First-principles data

ωB97M-V//ωB97X-D3(BJ) run on gaseous MnCp(CO)(CNMe)⁻, doublet, anion of: carbonyl(cyclopentadienyl)(methyl isocyanide)manganese (remark: the quartet is spin-contaminated, so the true gap may differ much; spin-contaminated) finished: electronic energy difference E(quartet) − E(doublet) = 0.68 eV